LuHf₂IrGeAs (001) surface (space group #59), slab: large by RPBE -> adsorption energy of CO by RPBE -0.51 eV
Re₂B₃ (space group #166), Cu as a dilute alloying solute by DFT-r2SCAN -> heat of solution of Cu 2.03 eV, heat of solution of Cu at saturation 2.03 eV, change of volume by one atom of Cu -1.0 Å³, excess of the heat at saturation over that from the element 0.00 eV
Cs₇SbTe₂ (110) surface (space group #36) by r2SCAN+rVV10 -> semilocal electron affinity 1.46 eV, semilocal ionisation energy 1.64 eV
Cs₃Li₂SiSe₂ (space group #111) by r2SCAN+rVV10 -> volume 31 Å³/atom
2H-silicon carbide (space group #186) by HSE06 with spin-orbit coupling where it matters, at 300 K -> density-of-states mass of the electrons in HSE06 0.56 mₑ
MgIn₂SnN₄ (space group #31) by r2SCAN+rVV10 -> energy of formation -0.4 eV/atom
BaSrNiWO₆ (space group #216) by DFT-HSE06 -> energy of formation -2.5 eV/atom
Ti₄GeSi₇ (space group #2) by DFT-r2SCAN -> shear modulus 110 GPa, Young's modulus 259 GPa
PdSn₄ (space group #152) by DFT-r2SCAN -> density 7.90 g/cm³, energy above competing phases 72 meV/atom, cohesive energy 3.56 eV/atom, states at Fermi level 0.36 per eV per atom
Li₂MgSiTe₄ (space group #31) by DFT-HSE06 -> net moment 0.0 μB/atom
Al₅As₃S₃ (space group #7) by DFT-HSE06 -> calculated band gap 2.5 eV
V2W3Sn (space group P4/nmm) by DFT-r2SCAN -> energy of formation 0.0 eV/atom